Calculated properties

- hydroxyl-terminated alpha-Al2O3(1-102) with 4.1 terminal and 4.1 bridging OH groups per square nanometer, C atom (bonded to H and 2 C) of intact adsorbed acetylacetone (enol), surface coverage 0.82 nm⁻²: PBEsol ΔSCF on r2SCAN+rVV10 geometries (remark: at best metastable, as a reacted form is lower) core-level C 1s binding energy (from the vacuum level of the adsorbate-free surface, calibrated to one measured line) 289.84 eV
- one He atom on free-standing graphene with a four-atom hole (one C and its three neighbours), physisorbed: HSE06-D3(BJ) on r2SCAN+rVV10 geometries net spin moment 1 μB
- amorphous SiO2 surface with 4.1 OH groups per nm², band of the Si-O stretch of OH bonded to Si (mixed with the symmetric Si-O stretch of OH bonded to Si; motion of the slab's own bonds; the 3rd highest in wavenumber of 3 such; one mode per cell) at the reacting site after the step O-H* + SiMe3Cl → O-SiMe3* + HCl, 1.5 nm² surface cell: r2SCAN+rVV10 (remark: not checked against measurements; one small patch, and a learned potential made the glass; the product may have lower forms) infrared intensity (per cell, field normal to the surface) 23 km/mol
- adsorbed HCN on Ir(100): rev-vdW-DF2 shortest bond from adsorbate C to surface Ir 2.10 Å, shortest bond from adsorbate N to surface Ir 1.98 Å, C-H bond length within the adsorbate 1.10 Å, C-N bond length within the adsorbate 1.39 Å